First-principles data

We ran DFT-PBE on monoclinic PtNi2 intermetallic [C2/m, No. 12] and found that its DOS within ~0.2 eV of EF is 1.582 states/eV per atom, its spin polarisation in the vicinity of the Fermi level is -71.89 % and its largest local magnetic moment (spin contribution) is 0.731 Bohr magnetons.

When tetragonal strontium aluminum tantalate [P4/mmm, No. 123] is calculated with DFT-PBE, the mean atomic volume is 12.4 Å^3/atom.

We ran DFT-PBEsol on rutile vanadium dioxide and found that its DOS within ~0.2 eV of EF is 0.504 states/eV per atom, its spin polarisation in the vicinity of the Fermi level is 83.72 % and its largest local magnetic moment (spin contribution) is 1.022 Bohr magnetons.

We ran PET-MAD-S 1.6 (machine-learned potential) on tetragonal NaSnIBr2 [P4/mmm, No. 123] and found that its lowest optical-branch frequency at the BZ center (negative for an imaginary mode) is -90.57 cm^-1.

We ran MACE-MPA-0+D3(BJ) (machine-learned potential) on β-InSe [P63/mmc] and found that its mean atomic volume is 30.4 Å^3/atom.

We ran DFT (LDA) on trigonal magnesium lead zinc telluride Mg2PbZn3Te6 [P3m1, No. 156] and found that its electron effective mass is 0.74 m_e.

We ran DFT-r2SCAN on triclinic Sn3Ge3Si6N16 [P1, No. 1] (-2.25% (010) biaxial strain) and found that its energy difference ΔE with respect to the unstrained lattice is 15.44 meV/atom and its average in-plane stress (tensile positive) is -8.815 GPa.

We ran rVV10 on tetragonal Zr2CS2 [I4/mmm, No. 139] and found that its mean atomic volume is 21.1 Å^3/atom.

When hexagonal manganese diboride [P6/mmm, No. 191] (20 GPa) is calculated with DFT-PBEsol, the relative volume change is -6.612 %.

We ran DFT-PBE on a sheet of BiSbSe3 (+2% biaxial strain in its plane) and found that its mean distance to the closest neighbouring atom is 2.878 Å, its vertical distance between the top and bottom atoms is 6.855 Å, its minimum first-shell coordination distance d_min of Se is 2.791 Å and its maximum distance from Se to its first-shell neighbors is 3.088 Å.

When orthorhombic ZnSnPSb [I212121, No. 24] is calculated with r2SCAN+rVV10+SOC (remark: doubtful: it includes the strain energy of another functional's geometry), the E_form is -0.12 eV/atom.

We ran AM05 on monoclinic SnGe3SeTe3 [Cm, No. 8] (remark: doubtful: it includes the strain energy of another functional's geometry) and found that its E_form is -0.17 eV/atom.